Simulation summary

YPtAl3 [I4mm, tetragonal] was studied in r²SCAN, where its unscreened plasma energy of free electrons equals 5.11 eV, its lowest plasmon equals 15.24 eV, its plasmonic quality −ε1/ε2 at 633 nm equals 0.14, its sunlight absorbed by an opaque piece equals 39 %, its daylight through a 10 nm film equals 24 % and its width of hyperbolic range equals 0.00 eV.

Within r2SCAN+U, CrV2O4 [I4_1/a, tetragonal] is found to have a net moment of 1.14 μB/atom.

antiperovskite Mn3PtN was studied in r²SCAN, where its states at Fermi level with spin-orbit coupling equals 0.35 per eV per atom and its cohesive energy with spin-orbit coupling equals 4.57 eV/atom.

MgAgAs-type ErNiSb was studied in r2SCAN shifted to the HSE06 gap (remark: 4f levels left out), where its refractive index at long wavelengths equals 3.96, its electronic permittivity equals 15.7, its refractive index at 589 nm equals 4.68, its onset of direct absorption at 1 per μm equals 1.54 eV, its calculated onset above band gap equals 1.12 eV and its onset of direct absorption at 10 per μm equals 1.58 eV.

Within r2SCAN+rVV10, 3R-niobium disulphide is found to have an elastic constant (C11) of 192 GPa, an elastic constant (C12) of 62.4 GPa, an elastic constant (C13) of 7.9 GPa, an elastic constant (C33) of 47.3 GPa, an elastic constant (C44) of 11.6 GPa and an elastic constant (C14) of 2.7 GPa.

Within r²SCAN, La2OSe2 [P2_1/c, monoclinic] is found to have a mean Bader basin volume (La) of 20.9 Å³, a mean Bader basin volume (O) of 14.4 Å³ and a mean Bader basin volume (Se) of 33.9 Å³.

Within r²SCAN, Mg2RuZn6 [C2/m, monoclinic] is found to have a wavelength (dip in reflectance) of 540 nm and a reflectance (dip in reflectance) of 59 %.

Within HSE, MgTaF6 [C2/m, monoclinic] is found to have a calculated band gap of 2.28 eV.

C14H12IN3O6 [P-1, triclinic] was studied in r2SCAN+rVV10, where its electrons per atom (filled shells, N 2p) equals 2.6, its band centre from the valence band top (filled shells, N 2p) equals -7.63 eV, its electrons per atom (filled shells, I 5p) equals 4.9 and its band centre from the valence band top (filled shells, I 5p) equals -2.25 eV.

Ti2NiPtCu2Al2 [P-4m2] was studied in r²SCAN, where its plasma frequency equals 2.70 eV, its rms Fermi velocity equals 3.03 ×10⁵ m/s, its resistivity times mean free path equals 22.0 ×10⁻¹⁶ Ω m², its lowest plasma frequency equals 2.68 eV, its highest plasma frequency equals 2.74 eV and its resistivity times mean free path along best axis equals 21.7 ×10⁻¹⁶ Ω m².

Y2Rh12P7 [P-3] was studied in r²SCAN, where its interband ε2 (0.5 eV) equals 43, its interband ε2 (0.75 eV) equals 31, its interband ε2 (1 eV) equals 27, its interband ε2 (1.25 eV) equals 23, its interband ε2 (1.5 eV) equals 21 and its interband ε2 (2 eV) equals 21.

HfNb2In [Imm2] was studied in r²SCAN, where its permittivity at 633 nm (ε1) equals -3.5 and its permittivity at 633 nm (ε2) equals 21.

AlPoCl [Pnnm, orthorhombic] was studied in r2SCAN+rVV10, where its volume equals 30.8 Å³/atom.

Within r2SCAN+U, KZnCrF6 [P-31c, trigonal] is found to have a site moments (Cr) of 2.42 μB.

Within r2SCAN+rVV10, C12H36AgBiI12N4 [P-1] is found to have a hole density of states mass of 1.2 m_e, an effective density of valence states at 300 K of 3.3e+19 per cm³ and a distance to the next valence band of 0.52 eV.

Within r²SCAN, TmCuB5O10 [Ibam, orthorhombic] is found to have a net moment without 4f moments of 1 μB per formula unit and a magnetisation without 4f moments of 0.071 T.